First-principles data

Na2Te(010) slab (space group Pnma, no. 62), 4.8 Å thick layer | PBE | electron affinity: 2.08 eV